DFT results

[HSE06] 1T-HfSe2 (monolayer, free-standing), defect: F adatom (remark: depends on the cell's size; not checked against measurements): formation energy for charge state q = 0, with F2 gas as the source = -1.83 eV
[RPBE//r2SCAN+rVV10] clean (001) facet of m-HfO2, etch step *OH + *OH → *O + H2O(g) (H2O forming from OH and a neighbouring OH; once the site has reacted with 2 HBr), lateral cell area of 1.06 nm² (remark: not checked against measurements; the initial surface may have a lower form; the surface is metastable, as it has a lower form): kinetic barrier = 1.22 eV, overall barrier height with desorption, max(Ej − Ei) for state j after state i = 1.22 eV
[r2SCAN] Al0.75Sc0.25N (wurtzite), Zn content 4.17% and Zr content 4.17% of cation sites, no applied stress, one SQS realization with cell contents Al32Sc12Zr2Zn2N48 (remark: the same calculation in HSE06 missed its lab check): calculated energy gap (counting any defect levels) = 3.11 eV
[HSE06] P on Se's site in free-standing monolayer SnSe (puckered) (remark: depends on the cell's size; a lower bound, as the guest's own compounds aren't counted; not checked against measurements): formation energy in the neutral charge state in the Sn-rich limit, with P referenced to black P = 1.06 eV, formation energy in the neutral charge state in the Se-rich limit, with P referenced to black P = 1.84 eV